With HSE06, we obtain for beryllium at the gallium position in wurtzite gallium(III) nitride (charge 0, spin 1/2, about C3v symmetry, nucleus: N with 4 Ga at 1.95 Å, 2.99 Å from the atom with the most spin, mean of 3 alike) a ¹⁴N HFC principal value Aii (lowest in magnitude) of 1.56 MHz, a ¹⁴N HFC principal value Aii (second largest in magnitude) of 1.60 MHz, a largest-magnitude principal value of the ¹⁴N hyperfine tensor of 9.07 MHz and a core contribution to A_iso(¹⁴N) of -2.40 MHz.

Calculations on the gas-phase protolysis Ir(acac)(CO)2 + (CH3)2NNH2 → Ir(CH3N(CH3)NH)(CO)2 + Hacac (Hacac: acetylacetone (enol), acac: acetylacetonate) with PW6B95-D3(BJ)//ωB97X-D3(BJ) (remark: the same calculation in ωB97M-V missed its lab check on transition metals' reaction enthalpies) yield a ΔrH(298 K) of 64.2 kJ/mol.

With RPBE on rescaled r2SCAN geometries, we obtain for one I atom captured by the Si monovacancy in nickel monosilicide (NiSi) [Pnma, no. 62] (remark: not checked against measurements; the lowest interstitial has a host atom off its site, which may take a high barrier to reach; the small cell strains the interstitial, raising its energy) a log₁₀(N_vac/N_host) for a trapped I fraction of 0.5 at T = 100 °C of -53.2, a log₁₀(N_vac/N_host) for a trapped I fraction of 0.5 at T = 400 °C of -29.4 and a log₁₀(N_vac/N_host) for a trapped I fraction of 0.5 at T = 800 °C of -18.4.

Calculations on the W-doped Σ9 (114)[11̄0] symmetric tilt grain boundary in fcc Ir (substituting for Ir, 0.8 solute atoms per nm²) with PBEsol + Landauer transport (remark: the same calculation in r2SCAN missed its lab check on pure metals' clean boundaries; a lower structure may exist; may not be converged) yield an impurity-induced excess boundary resistance (resistance × area) of 0.046 fΩ m², an area-normalized resistance of 0.589 fΩ m², an average probability of electron reflection of 54.8 % and a ballistic Landauer conductance per unit area of 0.9312 ×10¹⁵ S/m².

With r2SCAN, we obtain for C on As's site next to a vacancy of As in zinc-blende GaAs [F-43m] (net spin 1 μB at charge +1 and 0 μB at charge 0) (remark: one charge is never the lowest (negative U); one charge would lose its carrier to a band) a mass-weighted lattice relaxation ΔQ between the +1 and 0 charge states of 9.06 amu^½ Å and a maximum atomic displacement between charge states +1 and 0 of 0.76 Å.

Calculations on an In atom (bonded to 4 O at 2.05 to 2.11 Å) in amorphous In-Zn-O with In:Zn = 1:5 (defect-free, quenched sample 5) with r2SCAN (remark: such values missed their lab check, which had only other elements; a learned potential made the glass) yield a ¹¹⁵In quadrupole coupling C_Q (eQV_zz/h) of -209 MHz and a η (EFG) of 0.29.

With transition-state theory on r2SCAN+rVV10, we obtain for the reaction SiH2Cl* → SiH2* + Cl* (decomposition of an adsorbed fragment; the group's Cl moves to a surface Si atom that is three or more bonds from its site, and its Si atom bonds to a surface Si atom that is two bonds from its site) at the two atoms of one dimer (Si-SiH2Cl and Si-Cl) on otherwise clean Si(001)-2×1, with one P atom just under the site (2.36 nm² cell) (remark: this method missed its lab check on barriers; the reference surface relaxed to a lower form) a log10 of the rate coefficient in s⁻¹ for crossing the barrier from the path's starting point at 400 °C of 10.3, a log10 of the rate coefficient in s⁻¹ for crossing the barrier from the path's starting point at 600 °C of 10.7, a log10 of the rate coefficient in s⁻¹ for crossing the barrier from the path's starting point at 800 °C of 10.9 and a log10 of the rate coefficient in s⁻¹ for crossing the barrier from the path's starting point at 1000 °C of 11.0.

With one-shot HSE06 on r2SCAN+rVV10 orbitals and geometries, we obtain for a free-standing (010) film of 6 cation layers cut from antipolar orthorhombic (Pbca) ZrO2 (indexed on a 10.1 × 5.3 × 5.1 Å cell, with 2 HF taken up on each face per 51 Å² cell) (remark: not checked against measurements; the bare film is only metastable; sensitive to the arrangement of H) an ionization potential change ΔI compared with the bare slab (bulk valence band top to vacuum level, both faces averaged) of -1.12 eV.

With optB88-vdW//rev-vdW-DF2, we obtain for adsorbed H₂ on CoSi(100) (mixed Co/Si termination, H precoverage 17.9 nm⁻²) (1.17 nm² cell) (remark: the same calculation in rev-vdW-DF2 missed its lab check on clean surfaces; it binds differently on the clean surface) a ΔΔE_ads vs. clean surface (positive = weaker binding) of 0.50 eV.

With PBEsol ΔSCF on r2SCAN+rVV10 geometries, we obtain for a surface Ga atom (bonded to 4 O, and to N of the adsorbate; 1.0 Å below the adsorbate-free surface's top heavy atom) beside the adsorbed product of the step O-Hf(NMe2)3* + H2O → O-Hf(NMe2)2(OH)* + HNMe2 (earlier: Hf(NMe2)4 binds at O-H and loses NMe2 as HNMe2) on amorphous InGaZnO4 with 6.9 OH per nm² (coverage 0.86 per nm²) (remark: its lab check passed, but had no case like this; one small patch, and a learned potential made the glass; the surface is metastable, as it has a lower form; its calibration, in a metal, may not carry over; the product may have lower forms) an EB(Ga 2p3/2) (adsorbate-free surface E_vac = 0, calibrated to one experimental line) of 1121.60 eV.

Calculations on an ordered monolayer of the amine C18H39N (R-NH2 → RNH2*, R = octadecyl) on unmodified palladium (111) (5.09 molecules per nm², 1 per cell) with rev-vdW-DF2 (remark: this kind of calculation missed its lab check; r2SCAN+rVV10's magnetism here may be an artefact; such changes were mostly too negative) yield an overlayer-induced change in work function ΔW of -3.26 eV.

With ωB97M-V/SMD//B3LYP-D4, we obtain for the second transition state in the aqueous cleavage of the Ge-N bond of GeF3-NHGe(OH)3 (a cluster model of the oxidised surface of a nitride of Ge) by HF2⁻ (3 further explicit waters, etchant at 1 mol/L, associative path; at this point: 3 H transfers) a Ge–N(leaving group) Wiberg bond index of 0.82, an IAO charge on the central Ge atom of 1.82 e and a leaving N atom charge (IAO) of -1.10 e.